Computed values

| formula | symmetry | system | functional | result |
|---|---|---|---|---|
| Si₂CGe | Pmn2₁ | - | LDA | density of states within about 0.4 eV of the Fermi level 0.160 states/eV per atom |
| WMoC | Pna2₁ | (010) surface plane, slab thickness = 12.2 Å | PBEsol | density of states within about 0.2 eV of the Fermi level 0.588 states/eV per atom |
| RhCuAl₄ | I422 | zinc dopant on an aluminum site, sublattice concentration 1/16 | PET-MAD-S 1.6 (machine-learned potential) | substitution energy 0.4 eV |
| Ti₃Co₂PtGeSi₂ | Amm2 | - | PBEsol | density of states within about 0.4 eV of the Fermi level 0.758 states/eV per atom; energy of mixing from Ti3Co3GeSi2 and Ti3Pt3GeSi2 in the P31m structure -1.712 meV/atom |